| formula | space group | system | method | remark | E_surf [J m⁻²] |
|---|---|---|---|---|---|
| tetragonal Hf5NbRu4 (101) | P4/mmm, #123 | film thickness 12.6 Å | GAM | doubtful: it includes the strain energy of another functional's geometry | 3.15 |
| tetragonal MnAg3S4 (100) | I-42m, #121 | film thickness 8.4 Å | DFT-LDA | doubtful: it includes the strain energy of another functional's geometry | 0.57 |
| VAlO3 | P21/m | (100) surface, 19.6 Å film | r²SCAN+D3(BJ) | not the ground state | 1.85 |
| monoclinic Ga2Al3N5 (010) | C2/m, #12 | film thickness 8.2 Å | r²SCAN | - | 1.33 |
| orthorhombic CaMg5Cu2 (010) | Immm, #71 | film thickness 12.3 Å | PET-MAD-S 1.6 (machine-learned potential) | - | 0.78 |
| hexagonal BaAuO2 (11-20) | P63/mmc, #194 | film thickness 4.2 Å | WC | doubtful: it includes the strain energy of another functional's geometry | 0.43 |
| monoclinic Ca2Pd3Sb2 (100) | C2/m, #12 | film thickness 5.0 Å | GGA-PBEsol | - | 0.82 |
| orthorhombic Ti3MoIr2 (100) | Cmmm, #65 | film thickness 6.5 Å | SG4 | doubtful: it includes the strain energy of another functional's geometry | 2.78 |
| tetragonal ScPt2Zn (100) | I-4m2, #119 | film thickness 5.7 Å | DFT-LDA | doubtful: it includes the strain energy of another functional's geometry | 2.10 |
| monoclinic Zr2PtGe (100) | P21/m, #11 | film thickness 10.2 Å | MACE-MPA-0 (machine-learned potential) | - | 1.63 |
| orthorhombic TiTa2Mo (010) | Immm, #71 | film thickness 9.2 Å | HSE | doubtful: it includes the strain energy of another functional's geometry | 2.43 |
| Sc2CrH6 | Fm-3m | (111) surface, 3.7 Å film | PET-OMat-S+D3(BJ) (machine-learned potential) | - | 1.29 |
| orthorhombic TiFeSi (010) | Pnma, #62 | film thickness 7.7 Å | PBEsol+SOC | - | 2.90 |
| hexagonal LaAu2In (10-10) | P63/mmc, #194 | film thickness 12.5 Å | MACE-MPA-0 (machine-learned potential) | - | 0.97 |
| triclinic Mg5Rh4Ga2 (001) | P-1, #2 | film thickness 14.9 Å | GGA-PBEsol | - | 1.73 |
| rhombohedral Cd5S3Te2 (11-20) | R3m, #160 | film thickness 8.6 Å | r²SCAN+SOC | doubtful: it includes the strain energy of another functional's geometry | 0.28 |